Formula	Case	Method	Remark	Core-level Hf 4f7/2 binding energy (from the vacuum level of the adsorbate-free surface, calibrated to one measured line) [eV]
amorphous HfO2 with a surface OH density of 6.7 nm⁻²	surface Hf atom (bonded to 6 O, and to N of the adsorbate; 1.4 Å below the adsorbate-free surface's top heavy atom) beside intact adsorbed Ta(NMe2)5, surface concentration Γ = 0.84 nm⁻²	PBEsol ΔSCF on r²SCAN+rVV10 geometries	its lab check passed, but had no case like this; one small patch, and a learned potential made the glass; its calibration, in a metal, may not carry over; a bond of the surface opens; less sure for a transition metal in a compound	20.64